{"formula": "adsorbed Mo monomer at a type-B step (triangular microfacet) on Ti(0001)", "xc": "PBEsol", "remark": "the same calculation in r2SCAN+rVV10 missed its lab check on metal adatoms; one such structure, met by chance", "adsorption energy from the free atom, once it has entered or rearranged the surface [eV]": -7.063}